Computed values

We ran DFT (LDA) on CdHe<sub>2</sub>TiF<sub>6</sub> [Fm-3m] (remark: without LO-TO splitting) and found that its highest optical phonon frequency at Γ is 682 cm-1.

We ran PET-OMat-S (machine-learned potential) on Al<sub>3</sub>InZn<sub>2</sub>O<sub>8</sub> [R-3m] (remark: without LO-TO splitting) and found that its highest optical phonon frequency at Γ is 677 cm-1.

We ran DFT (LDA) on AsP [P-3m1] (remark: doubtful: it relaxed to a cell whose proportions differ from the given one's by over 8%; without LO-TO splitting) and found that its highest optical phonon frequency at Γ is 413 cm-1.

We ran MACE-MPA-0 (machine-learned potential) on Sc<sub>2</sub>GeO<sub>5</sub> [Cmc2<sub>1</sub>] (remark: without LO-TO splitting) and found that its highest optical phonon frequency at Γ is 814 cm-1.

We ran HISS on SnNi<sub>4</sub>Y [Cmmm] (remark: without LO-TO splitting) and found that its highest optical phonon frequency at Γ is 319 cm-1.

When cubic CaSiO3 perovskite [Pm-3m] is calculated with r²SCAN+D3(BJ)-ATM (remark: without LO-TO splitting), the highest optical phonon frequency at Γ is 749 cm-1.

When Zn<sub>3</sub>Cd<sub>2</sub>SSe<sub>4</sub> [R3m] (-4.5% biaxial (11-20) strain at constant perpendicular cell length) is calculated with DFT-HSE06 (remark: without LO-TO splitting), the highest optical phonon frequency at Γ is 352 cm-1.

When tetragonal WO3 [P4/ncc] (+3% uniaxial strain along [110]) is calculated with DFT-HSE06 (remark: without LO-TO splitting), the highest optical phonon frequency at Γ is 1092 cm-1.

We ran DFT-HSE06 on Cd5Se3Te2 [R3m] (+1.5% uniaxial strain along [0001], other dimensions held) (remark: without LO-TO splitting) and found that its highest optical phonon frequency at Γ is 190 cm-1.

When AlPt<sub>2</sub>TiCa [I-4m2] is calculated with MACE-MPA-0 (machine-learned potential) (remark: without LO-TO splitting), the highest optical phonon frequency at Γ is 296 cm-1.

When TiMo<sub>3</sub>C<sub>4</sub> [Cmmm] is calculated with MACE-MPA-0 (machine-learned potential) (remark: without LO-TO splitting), the highest optical phonon frequency at Γ is 619 cm-1.

We ran DFT-r2SCAN on C49 HfSi2 [Cmcm] (remark: without LO-TO splitting) and found that its highest optical phonon frequency at Γ is 456 cm-1.